Within HSE06@PBE, the (110) surface of zinc-blende SnC (F-43m) (5.4 Å film, hydrogen-capped) is found to have a VBM depth below vacuum of 5.17 eV.

Within PBEsol, a 2D sheet of ordered In0.5Ga0.5S0.5Se0.5 (remark: doubtful) is found to have a VBM depth below vacuum of 5.90 eV.